crystal; case; theory; remark; result
amorphous HfO₂ bearing 6.7 fluorine atoms per square nanometer; "reaction [C4H9S]* + Ru(tmm)(CO)3 → [C4H9S]Ru(tmm)(CO)2* + CO (Ru(tmm)(CO)3 = tricarbonyl(trimethylenemethane)ruthenium) at a full inhibitor layer of butanethiol (bound by BuSH + F* → C4H9S* + HF; 4.2 per nm²), less one molecule per cell,, in-plane cell area 1.19 nm²"; r²SCAN+rVV10; "not checked against measurements; one patch of a glass that a learned potential made; the slab has a lower form"; reaction energy (from the separated reactants to the adsorbed products) 0.70 eV
bare Ru(0001) surface; "reaction C2H5S2* → C2H4 + HS* + S* at a full inhibitor layer of 1,2-ethanedithiol (bound by ethanedithiol → C2H5S2* + ½ H2; 3.2 per nm²), in-plane cell area 1.57 nm²"; rev-vdW-DF2//r²SCAN+rVV10; "r2SCAN+rVV10 missed its lab check on layers' densities and losses; other bonds change too; the products may lie far above their lowest places"; reaction energy (to the adsorbed products) -1.40 eV
clean TiN(100); "reaction C2F3O2* → CF3* + CO2 at a full inhibitor layer of CF3COOH (bound by CF3COOH → C2O2F3* + ½ H2; 5.6 per nm²), in-plane cell area 1.78 nm²"; r²SCAN+rVV10; this method missed its lab check on layers' densities and losses; "reaction energy (to the adsorbed products) 1.95 eV; reaction energy (to the separated products) 2.49 eV; desorption energy of the gaseous product 0.54 eV"
amorphous SiO₂ with 4.1 OH/nm²; "reaction O-H* + HfCl4 → O-HfCl3* + HCl at a full inhibitor layer of phenylphosphonic acid (bound by PhPO3H2 + OH* → PC6H6O3* + H2O; 3.4 per nm²), in-plane cell area 1.45 nm²"; rev-vdW-DF2//r²SCAN+rVV10; "not checked against measurements; a surface atom is drawn up, over an unknown barrier; one patch of a glass that a learned potential made; the slab has a lower form"; reaction energy (from the separated reactants to the separated products) -0.21 eV
bare W(110); "reaction MoF6 → MoF5* + F* at a full inhibitor layer of butanethiol (bound by BuSH → C4H9S* + ½ H2; 6.1 per nm²), 1.48 nm² cell"; rev-vdW-DF2//r²SCAN+rVV10; "not checked against measurements; other bonds change too; the inhibitors move aside, over an unknown barrier"; reaction energy (from the separated reactants to the adsorbed products) -1.14 eV
bare Cu(111) surface; "reaction Si(NCO)4 → Si(NCO)3* + NCO* at a full inhibitor layer of aniline (bound by aniline → C6H6N* + ½ H2; 5.4 per nm²), less one molecule per cell,, in-plane cell area 1.48 nm²"; rev-vdW-DF2//r²SCAN+rVV10; "not checked against measurements; a surface atom is drawn up, over an unknown barrier"; reaction energy (from the separated reactants to the adsorbed products) 1.73 eV